formula; case; method; remark; result
amorphous InGaZnO4 generated with a cooling rate of 270 K/ps; "Zn atom (bonded to 4 O; 2.63 Å from the defect) at an O vacancy holding one H (charge -1; as H on metal; the missing O was bonded to 2 In and 1 Ga; nearest metals Zn at 1.5 Å, In at 1.9 Å, Zn at 2.1 Å, Zn at 2.6 Å and Ga at 3.0 Å)"; r²SCAN; "such values missed their lab check; a learned potential made the glass; metals trap two of the electrons, and in HSE06 such forms are almost never as stable as charge +1; includes a lasting rearrangement of the glass"; "⁶⁷Zn quadrupole coupling constant (C_Q) 35.6 MHz; EFG asymmetry parameter η 0.43"
amorphous indium zinc oxide with an atomic In:Zn ratio of 1:3; "Zn atom (bonded to 3 O; to 5 O without the defect; 2.44 Å from the defect) at interstitial H (charge -1; as a hydroxyl; nearest metals Zn at 2.3 Å, Zn at 2.4 Å, Zn at 2.5 Å, Zn at 2.7 Å and Zn at 2.9 Å)"; HSE06 on r2SCAN geometries; "such values missed their lab check; a learned potential made the glass; it may ionize in a larger cell; metals trap two of the electrons, and in HSE06 such forms are almost never as stable as charge +1; includes a lasting rearrangement of the glass"; ⁶⁷Zn quadrupole coupling constant (C_Q) 22.1 MHz